Calculated properties

Ge2PdPt (space group No. 31), (100)-oriented surface, 5.5 Å thick by PBEsol → work function φ 4.64 eV
BAlN2 (space group Pmn21) by HSE06@PBE → computed band gap 5.57 eV
WMoS2Te2 (space group P-6m2), neutral Mo-on-Te antisite, under -1.6% of biaxial strain in the (0001) plane (on the ordered crystal's own axes), 24-atom cell by PBE (remark: doubtful) → computed largest Eg near the Fermi energy 0.255 eV
Ge3Sn2SiN8 (space group Pm) by PET-MAD-S 1.6 (machine-learned potential) → E_form -0.19 eV per atom
GeSiSn2 (space group No. 156), Ga incorporated on the Si sublattice (next to 1 Si and 3 Sn), with 12.5% gallium by PBEsol → density of states N(E) averaged over approximately EF ± 0.4 eV 0.159 states/eV per atom
Pb6S5Se (space group No. 12), (010)-oriented surface, 19.2 Å thick by HSE06 → computed Eg^dir 0.781 eV
BaAl2B2O7 (space group R32) by PBE → static εr 6.0
Ti3Co20B6 (space group Fm-3m), neutral Ti interstitial, 29-atom cell, from the pure elements by PBE (remark: doubtful) → formation energy E_f 1.17 eV
trirutile iron(III) tellurate, (001)-oriented surface, 13.4 Å thick by PBE+U (remark: not the ground state; doubtful) → density of states N(E) averaged over approximately EF ± 0.2 eV 0.222 states/eV per atom, spin polarisation near the Fermi level -2.98 %
IrBr3 (space group C2/m), sheet, 1 layer by r2SCAN+D3(BJ) → ionization potential (IP) 6.05 eV
BaLiO6ReSr (space group No. 216) by r2SCAN (remark: doubtful) → hole effective mass mh* harmonically averaged over directions 1.812 m_e
MnP-type palladium monosilicide (space group No. 62), (001)-oriented surface, 15.2 Å thick by LDA → density of states N(E) averaged over approximately EF ± 0.2 eV 0.380 states/eV per atom